Simulation summary

DFT (r2SCAN) predicts that cubic Ba2RuAlO6 in Fm-3m, cubic (+1.5% shear, axes [110] and [001]) (remark: not the ground state; without LO-TO splitting) has a maximum zone-center phonon frequency (no LO-TO splitting) of 724 cm^-1.

PET-MAD-S 1.6 (machine-learned potential) gives hexagonal AlCuZn2 in P6_3/mmc, hexagonal a K0 of 94 GPa.